Simulation summary

## loss of Br from Al(N(CH₃)₂)2Br* to form Al(N(CH₃)₂)2* + Br* on the Al-terminated (110) facet of γ-phase TiAl
r²SCAN+rVV10//rev-vdW-DF2 results
remark: this method puts whole depositions too far uphill; the slab's lower magnetic state isn't used
ΔrE for separately adsorbed species: 0.31 eV

## Mo(CH2CCH2)Cp(CO)2 adsorbed on Mo(321)
rev-vdW-DF2 results
d(C–H) in the adsorbate: 1.14 Å
longest carbon-oxygen bond length in the adsorbate: 1.42 Å

## amorphous InGaZnO4 (cooled at 270 K/ps), O atom (bonded to 1 In, 1 Ga and 1 Zn; 2.77 Å from the defect) at an O vacancy holding one H (charge +1; as H on metal; the missing O was bonded to 1 In, 1 Ga and 2 Zn; nearest metals Ga at 1.9 Å, Zn at 2.0 Å, In at 2.1 Å, Zn at 2.6 Å and Ga at 3.5 Å)
LAK on r²SCAN geometries results
remark: such values missed their lab check; a learned potential made the glass; the sign means little, as η is near 1
C_Q(¹⁷O): 4.20 MHz

## amorphous indium gallium oxide (In:Ga = 1:2 in atomic ratio) with interstitial hydrogen, sample #7 (180 atoms), Fermi level at the CBM, relative to ½H₂
DFT (r2SCAN) results
remark: a learned potential made the glass; the activation energy is too high, to judge by measurements
combined formation (lowest) and long-range migration energy, E_f + Eb, in the +1 charge state: 0.36 eV

## the aqueous conversion of [Ba(NO3)(H2O)8]⁺ (distorted capped square antiprismatic, singlet, ligand bound by 1 O) to [Ba(NO3)(H2O)7]⁺ (capped square antiprismatic, singlet, ligand bound by 2 O), balanced by liquid water; ligand, in any protonation state: nitrate
ωB97M-V/SMD//B3LYP-D4 with no outer waters results
remark: not checked against measurements
standard Gibbs free energy change at 25 °C: -20.9 kJ mol⁻¹

## α-cristobalite SiO₂(101) surface with 4.9 single silanols/nm², etch step (*O)3Ti(OH) + HF(g) + H2O(g) → (*O)3TiF + H2O(g) + H2O(g) (HF replacing OH, with H2O as the proton's relay; Ti in place of the reacting Si atom), simulation cell of 1.63 nm²
r²SCAN+rVV10 results
remark: this method missed its lab check on barriers; a barrierless path may exist; a higher saddle may lie on the way; the saddle covers only a later part of the step
Ea from the start of the path: 0.13 eV
transition-state energy minus the sum of the isolated reactant energies: -1.67 eV
effective barrier (largest energy rise from an earlier to a later state along the pathway, including desorption): 1.41 eV

## Si₀.₅Ge₀.₅(100) 2×1 with a single F bonded to each dimer atom, etch step (*Si)GeF3 + H(g) → *Si• + GeHF3(g) (H• breaking the last Ge-Si back bond, from the Ge side; once the site has reacted with 2 F2), site with one Ge atom initially bonded to three F (1.70, 1.74, 1.75 Å) and one Si (2.38 Å), 1.22 nm² surface cell
HSE06-D3(BJ)//r²SCAN+rVV10 results
remark: not checked against measurements; one random arrangement of the alloy
adsorption energy before reaction (negative if bound): -0.02 eV
ΔE_rxn (separated reactants → separated products): -1.24 eV

## Sc- and F-doped o-HfO₂ (Pca2₁), Sc on 3.12% of cation sites and F on 1.56% of anion sites, unstressed, one Hf₃₁ScO₆₃F special quasi-random structure, single-domain, long axis labelled 1, positive 3 along the polarization relative to the fluorite parent phase
DFT-LDA results
remark: not checked against measurements
second-order elastic constant C44: 95 GPa
second-order elastic constant C55: 101 GPa
second-order elastic constant C66: 142 GPa